First-principles data

monoclinic Sc6Cu2O (P21/c) by r2SCAN meta-GGA -> volume per atom 18 Å³/atom